Compound	Space group	Case	Functional	Remark	Result
WVSiC₃	Cm	-	BEEF-vdW	-	density of states within about 0.4 eV of the Fermi level 0.446 states/eV per atom
Al₃Co	P3̄m1	-	HSE06 hybrid DFT	doubtful: the run may have ended in a false, metastable or unconverged electronic or spin state	density of states within about 0.4 eV of the Fermi level 0.334 states/eV per atom; spin polarisation near the Fermi level -10.46 %; largest spin moment on one atom 1.427 μB
ZrScBa₂O₆	Fm3̄m	substitutional S impurity at the O site (S_O), site fraction 1/18	DFT (PBEsol)	-	density of states within about 0.4 eV of the Fermi level 0.646 states/eV per atom
Al₅Ag₆	Cm	-	DFT-LDA	-	density of states within about 0.4 eV of the Fermi level 0.320 states/eV per atom
A15 Nb3Pb	Pm-3n	-	r²SCAN+SOC	-	density of states within about 0.4 eV of the Fermi level 1.094 states/eV per atom
Ni₄NbP₂	P4₂/mnm	-	DFT-LDA	-	density of states within about 0.4 eV of the Fermi level 0.684 states/eV per atom
NaCl-type InAs	-	-	TM	-	density of states within about 0.4 eV of the Fermi level 0.551 states/eV per atom
Zr₅Ge₃	P6₃/mcm	-	vdW-DF2	-	density of states within about 0.4 eV of the Fermi level 0.568 states/eV per atom